When wurtzite AlP (P63mc) (-3.6% biaxial strain in the (11-20) plane, other dimensions held) is calculated with LDA, the hole mass (harmonic mean over directions) is 0.527 m_e, the energy relative to the unstrained cell is 37.53 meV/atom and the mean in-plane stress, positive in tension is -8.755 GPa.

When the copper zinc hafnium selenide Cu<sub>2</sub>ZnHfSe<sub>4</sub> (I-4) (+2% [001] uniaxial strain, lateral dimensions fixed) is calculated with PBEsol, the hole mass (harmonic mean over directions) is 0.676 m_e, the energy relative to the unstrained cell is 2.323 meV/atom and the uniaxial stress, positive in tension is 1.739 GPa.

When cubic rubidium lead iodide (Pm-3m) is calculated with revPBE, the hole mass (harmonic mean over directions) is 0.178 m_e, the shear modulus (Hill average) is 5.77 GPa, the Young's modulus (Hill average) is 15.05 GPa, the elastic constant C11 is 29.57 GPa and the elastic constant C12 is 4.44 GPa.

When scheelite-type sodium perrhenate (fixed AgReO<sub>4</sub> cell) is calculated with r2SCAN, the hole mass (harmonic mean over directions) is 3.036 m_e, the shear modulus (Hill average) is 15.19 GPa, the Young's modulus (Hill average) is 39.11 GPa, the elastic constant C11 is 53.84 GPa and the elastic constant C12 is 11.66 GPa.

When the hafnium zirconium titanium sulfide HfZrTi<sub>2</sub>S<sub>8</sub> (Pm) is calculated with GFN1-xTB (tight binding) (remark: doubtful: it relaxed to a cell whose proportions differ from the given one's by over 8%), the hole mass (harmonic mean over directions) is 0.942 m_e.

We ran PBE on GaNbC2 (P63mc) and found that its hole mass (harmonic mean over directions) is 0.769 m_e, its shear modulus (Hill average) is 57.63 GPa, its Young's modulus (Hill average) is 153.5 GPa, its elastic constant C11 is 262.6 GPa and its elastic constant C12 is 124.8 GPa.

We ran PBEsol on Zn3InGaO6 (R3m) (at 3 GPa) and found that its hole mass (harmonic mean over directions) is 0.929 m_e.

We ran PBE on Sr2NiMoO6 (Fm-3m) (at 4.5 GPa) (remark: doubtful) and found that its hole mass (harmonic mean over directions) is 0.679 m_e.

When the cesium rubidium tin fluoride CsRbSnF<sub>6</sub> (P3m1) is calculated with PBEsol (remark: doubtful), the hole mass (harmonic mean over directions) is 8.163 m_e.

When the potassium tantalum niobium oxide K<sub>2</sub>TaNbO<sub>6</sub> (P4mm) (+2% (001) biaxial strain, out-of-plane dimension fixed) is calculated with revPBE, the hole mass (harmonic mean over directions) is 1.616 m_e.

When monoclinic hafnium oxide (P2<sub>1</sub>/c) (-0.75% isotropic strain within the (001) plane) is calculated with r2SCAN (remark: doubtful), the hole mass (harmonic mean over directions) is 2.664 m_e and the energy relative to the unstrained cell is 1.920 meV/atom.

When H<sub>2</sub>ZnSO<sub>5</sub> (P-1) (-3.6% isotropic strain within the (100) plane) is calculated with PBEsol+D3(BJ) (remark: doubtful: the differences between the cells may be largely numerical noise or rounding), the hole mass (harmonic mean over directions) is 2.165 m_e.

We ran PBEsol on pyrargyrite silver thioantimonite (-0.8% isotropic strain within the (0001) plane) and found that its hole mass (harmonic mean over directions) is 0.422 m_e, its energy relative to the unstrained cell is 0.210 meV/atom and its mean in-plane stress, positive in tension is -0.188 GPa.

When ordered Ge<sub>0.5</sub>Si<sub>2.5</sub>N<sub>4</sub> (I-4) (+3% isotropic strain within the (100) plane) is calculated with PBEsol (remark: doubtful), the hole mass (harmonic mean over directions) is 1.333 m_e.

When InB<sub>5</sub>N<sub>6</sub> (R32) is calculated with PBE+D3(BJ) (remark: doubtful), the hole mass (harmonic mean over directions) is 0.760 m_e.

When zinc-blende GaP (F-43m) (+1.5% shear strain between [110] and [001]) is calculated with PBEsol, the hole mass (harmonic mean over directions) is 0.223 m_e, the energy relative to the unstrained cell is 0.950 meV/atom and the shear stress is 1.021 GPa. When unstrained GaP (sphalerite, F-43m) is measured, the hole mass is 0.67 m_e.

We ran r²SCAN+rVV10 on the strontium hafnium titanium oxide Sr<sub>2</sub>HfTiO<sub>6</sub> (Pmm2) (+3% isotropic strain within the (010) plane) (remark: doubtful) and found that its hole mass (harmonic mean over directions) is 1.418 m_e.

We ran PBE+D3(BJ) on W2S3Se (Cm) (at 1 GPa) and found that its hole mass (harmonic mean over directions) is 0.643 m_e.

When zinc metasilicate (Imm2) (-1% isotropic strain within the (010) plane) is calculated with PBEsol, the hole mass (harmonic mean over directions) is 0.988 m_e, the energy relative to the unstrained cell is 3.237 meV/atom and the mean in-plane stress, positive in tension is -5.675 GPa.

When a 2D form of ordered In<sub>0.5</sub>Ga<sub>0.5</sub>Te is calculated with PBEsol, the hole mass (harmonic mean over directions) is 0.233 m_e.

We ran mBJ on the cadmium mercury selenide CdHg<sub>2</sub>Se<sub>3</sub> (Imm2) and found that its hole mass (harmonic mean over directions) is 0.181 m_e.

When ordered Ge<sub>0.125</sub>Si<sub>0.875</sub> (Amm2) (-0.5% isotropic strain within the (100) plane) is calculated with LDA, the hole mass (harmonic mean over directions) is 0.216 m_e, the energy relative to the unstrained cell is 0.620 meV/atom and the mean in-plane stress, positive in tension is -1.038 GPa.

We ran PBEsol on a sheet of Sn3Se4S2 (-1% uniaxial strain in its plane, at right angles to a shortest lattice vector) and found that its hole mass (harmonic mean over directions) is 0.377 m_e, its energy relative to the unstrained cell is 0.935 meV/atom and its uniaxial stress, positive in tension is -0.666 N/m.

When Mg<sub>2</sub>SnGeO<sub>4</sub> (Cm) is calculated with LDA (remark: doubtful), the hole mass (harmonic mean over directions) is 0.658 m_e.